DFT results

water-induced silicon–oxygen bond rupture in a cluster model of P2O5–SiO2 glass, SiF₃-OPO(OH)₂, in aqueous media (3 further explicit waters, in pure water, associative path) was studied in ωB97M-V/SMD//B3LYP-D4 (remark: this method missed its lab check), where its Gibbs free energy of the second intermediate (adduct) relative to the separated reactants at 25 °C equals -43.0 kJ/mol.
the reaction of H₃PO₄ with VO(OH)₂–OVO(OH)₂ (model compound for V₂O₅) that cleaves the V–O linkage in aqueous solution (3 further explicit waters, etchant at 1 mol/L, a path on which the metal first binds the new group) was studied in ωB97M-V/C-PCM//B3LYP-D4 (remark: this method missed its lab check; includes the metal's uptake of water; the metal may hold too few waters; forms with a further bridge, which can be much lower, were left out), where its relative Gibbs energy ΔG of INT2 (bond uncleaved, incoming non-water group bound to the metal, 25 °C, separated reactants as zero) equals 39.4 kJ/mol.